Computed values

According to transition-state theory on PBEsol, a single Pt adatom at an A step (with a square microfacet) of Pd(111) (remark: the same calculation in r2SCAN+rVV10 missed its lab check on barriers; the adatom is metastable, as it's lower once it enters or rearranges the surface; the prefactor is assumed, and may be tenfold off) has a step-edge exchange rate per path for adatom descent at 25 °C of 1.2e+08 s⁻¹, a step-edge exchange rate per path for adatom descent at 100 °C of 8.4e+08 s⁻¹, a step-edge exchange rate per path for adatom descent at 250 °C of 7.5e+09 s⁻¹ and a step-edge exchange rate per path for adatom descent at 400 °C of 2.5e+10 s⁻¹.